{"formula": "tetragonal InCu4Y5", "sg": "P4/mmm, tetragonal", "xc": "r2SCAN", "nearest neighbours (Y–Cu) [Å]": 3.00, "nearest neighbours (Y–In) [Å]": 3.27}